Simulation summary

[optB88-vdW//r2SCAN+rVV10] clean W(110), tetraisopropoxohafnium adsorbed on a full inhibitor layer of (dimethylamino)trimethylsilane (bound by SiMe3(NMe2) → SiC5H14N* + ½ H2; 2.0 per nm²), less one molecule per cell,, simulation cell cross-section 1.48 nm² (remark: not checked against measurements): molecular adsorption energy, E(surface + molecule) − E(surface) − E(molecule) = -1.48 eV